First-principles data

formula, symmetry, theory, remark, electron effective mass m* [mₑ]
CaPbZr2O6, "P4/mmm, No. 123", PBE, doubtful, 0.71
Ba3SnNb2O9, P-3m1, PBEsol, doubtful, 1.05